Simulation summary

Compound, Theory, Remark, Rate per path of hopping along the step's foot (25 °C) [s⁻¹], Rate per path of hopping along the step's foot (100 °C) [s⁻¹], Rate per path of hopping along the step's foot (250 °C) [s⁻¹], Rate per path of hopping along the step's foot (400 °C) [s⁻¹]
a single Co adatom at an A step (with a square microfacet) of Cu(111), transition-state theory on PBEsol with r²SCAN+rVV10's prefactor, the same calculation in r2SCAN+rVV10 missed its lab check on barriers, 240000, 6.9e+06, 3.1e+08, 2.6e+09
single Rh adatom at a B-type step on Rh(111), transition-state theory on PBEsol, the same calculation in r2SCAN+rVV10 missed its lab check on barriers, 17, 2700, 890000, 2.2e+07
Ru monomer at a triangular-microfacet B step of Ru(0001) with every third edge atom replaced by Mg, transition-state theory on PBEsol, "the same calculation in r2SCAN+rVV10 missed its lab check on barriers; the adatom is metastable, as it's lower once it enters or rearranges the surface; functionals disagree on its spin; the added element's arrangement is assumed", 1.5e-09, 2.6e-05, 1.8, 840